Al5Ni4Pt(110) surface in P4/mmm (8.2 Å thin film) was studied in r2SCAN, where its DOS within ~0.2 eV of E_F equals 0.449 states/eV per atom. AuKS(100) surface in Cmcm (15.7 Å thin film) was studied in r²SCAN+D4, where its specific surface energy equals 0.29 J/m².